{"formula": "tetragonal NiPd3Fe4", "sg": "I4/mmm", "xc": "SevenNet-0 (machine-learned potential)", "V/N [Å^3/atom]": 13}
{"formula": "Ta3Cu2Al3", "sg": "P3m1", "xc": "EAM (force field)", "V/N [Å^3/atom]": 18}
{"formula": "rhombohedral ScSbSe3", "sg": "R3m", "xc": "rev-vdW-DF2", "V/N [Å^3/atom]": 26}
{"formula": "Ag3Cu2", "sg": "P4/mmm", "xc": "r2SCAN", "V/N [Å^3/atom]": 15}
{"formula": "monoclinic PtNbS3Se", "sg": "Pm", "xc": "BEEF-vdW", "V/N [Å^3/atom]": 22}
{"formula": "orthorhombic NiMgSi", "sg": "Pnma", "xc": "PBEsol", "V/N [Å^3/atom]": 14}
{"formula": "monoclinic WNb6", "sg": "C2/m", "xc": "PBEsol", "V/N [Å^3/atom]": 17}
{"formula": "orthorhombic InNiCu2", "sg": "Cmcm", "xc": "SevenNet-l3i5 (machine-learned potential)", "V/N [Å^3/atom]": 14}
{"formula": "rhombohedral GaCdAsSe", "sg": "R3m", "xc": "PBEsol", "V/N [Å^3/atom]": 25}
{"formula": "orthorhombic Ni3Co5B4", "sg": "Amm2", "xc": "PBEsol", "V/N [Å^3/atom]": 8}
{"formula": "orthorhombic InTlKF7", "sg": "Amm2", "xc": "PBEsol", "V/N [Å^3/atom]": 16}
{"formula": "monoclinic ordered Zn0.2Cd0.8Se0.4S0.6", "sg": "C2", "xc": "HSE06", "V/N [Å^3/atom]": 26}
{"formula": "tetragonal Al3NiRh2", "sg": "P4/mmm", "xc": "SevenNet-l3i5 (machine-learned potential)", "V/N [Å^3/atom]": 13}
{"formula": "cubic LuYF6", "sg": "Fm-3m", "xc": "PET-MAD-S 1.6 (machine-learned potential)", "V/N [Å^3/atom]": 20}
{"formula": "monoclinic VTa3S10", "sg": "Pm", "xc": "rVV10", "V/N [Å^3/atom]": 27}
{"formula": "NaSrBi", "sg": "P-62m", "xc": "PET-OMAD-S (machine-learned potential)", "V/N [Å^3/atom]": 33}
{"formula": "monoclinic Mo2Ba4SO7", "sg": "C2/m", "xc": "PBEsol", "V/N [Å^3/atom]": 16}
{"formula": "Pb3Sn2SeTe4", "sg": "I4/mmm", "xc": "PBEsol", "V/N [Å^3/atom]": 31}
{"formula": "La2Au3AgAl4", "sg": "P-4m2", "xc": "SevenNet-0 (machine-learned potential)", "V/N [Å^3/atom]": 21}
{"formula": "cubic RuCa2H6", "sg": "Fm-3m", "xc": "r2SCANh", "V/N [Å^3/atom]": 10}
{"formula": "tetragonal ordered PbS0.6Se0.4", "sg": "I4/mmm", "xc": "MACE-MPA-0 (machine-learned potential)", "V/N [Å^3/atom]": 28}
{"formula": "tetragonal CrMn2GeN", "sg": "I4/mcm", "xc": "MACE-MPA-0 (machine-learned potential)", "remark": "doubtful", "V/N [Å^3/atom]": 11}
{"formula": "BaCuBiTe3", "sg": "P21/m", "xc": "HSE06", "V/N [Å^3/atom]": 34}
{"formula": "monoclinic Ba2SiSe4", "sg": "P2_1/m", "xc": "r2SCAN", "V/N [Å^3/atom]": 31}